SiH3CH2CHCH2 adsorbed on Ni-terminated δ-Ni2Si(100) (axes b < a < c) by rev-vdW-DF2 -> shortest bond from adsorbate C to surface Ni 2.06 Å, shortest bond from adsorbate Si to surface Ni 2.27 Å, shortest bond from adsorbate H to surface Ni 1.55 Å, longest C-C bond length within the adsorbate 1.51 Å, C-Si bond length within the adsorbate 1.91 Å, longest Si-H bond length within the adsorbate 1.79 Å
HCO/NiAl(110) with mixed Al/Ni termination by rev-vdW-DF2 -> shortest bond from adsorbate C to surface Ni 1.85 Å, shortest bond from adsorbate C to surface Al 2.50 Å, shortest bond from adsorbate O to surface Al 1.91 Å, C-H bond length within the adsorbate 1.11 Å, C-O bond length within the adsorbate 1.29 Å
CH3N(C)CH2CNCH/Ni(111) by rev-vdW-DF2 -> shortest bond from adsorbate C to surface Ni 1.82 Å, shortest bond from adsorbate N to surface Ni 2.17 Å, longest C-N bond length within the adsorbate 1.46 Å, C-C bond length within the adsorbate 1.53 Å